Q: What does DFT-LDA give for trigonal CrTi2N3 (P-3m1) (applied [1-100]–[0001] shear of +6.75%)?
A: The net spin moment is 0.35 μ_B/atom.

Task: estimate the SCAN result for MnI2 (C2/m) (-1.6% uniaxial strain along [010]).
Answer: net spin moment 0.00 μ_B/atom

Q: What does GGA-PBE give for cubic Co4CrTi (F-43m) (biaxial ε∥ = -0.75%, (001) plane)?
A: The net spin moment is 1.10 μ_B/atom.

Q: What does r²SCAN give for cubic Ga4FeMnO8 (F-43m) (remark: not the ground state)?
A: The net spin moment is 0.65 μ_B/atom.

Task: estimate the HSE result for La4PdCoO8 (C2/m).
Answer: net spin moment 0.21 μ_B/atom

Task: estimate the r²SCAN result for NaFeHf2F11 (C2/m).
Answer: net spin moment 0.27 μ_B/atom

Task: estimate the GGA-PBEsol result for MnFe2Ni9 (P-3m1).
Answer: net spin moment 1.18 μ_B/atom

Task: estimate the GGA-PBEsol result for tetragonal MnAg7As4 (P-42m) (at 1 GPa).
Answer: net spin moment 0.25 μ_B/atom

Task: estimate the r2SCAN+rVV10 result for CdBeTiPb2 (P4/nmm) (remark: doubtful).
Answer: net spin moment 0.24 μ_B/atom

Q: What does GGA-PBEsol give for monoclinic Ni4EuBaP4 (C2/m) (biaxial ε∥ = +1.2%, (100) plane)?
A: The net spin moment is 0.70 μ_B/atom.

Task: estimate the DFT-LDA result for WNbV2O8 (Cmmm) (remark: doubtful).
Answer: net spin moment 0.13 μ_B/atom

Task: estimate the GGA-PBE result for orthorhombic Fe2Cr2TiZr (Amm2) (biaxial ε∥ = -1%, (010) plane).
Answer: net spin moment 0.30 μ_B/atom